{"compound": "CuHf6N4 (copper hafnium nitride)", "space_group": "P-3m1, #164", "method": "r2SCAN", "density [g/cm³]": 13.08, "energy above competing phases [meV/atom]": 114, "cohesive energy [eV/atom]": 6.93, "states at Fermi level [per eV per atom]": 0.39}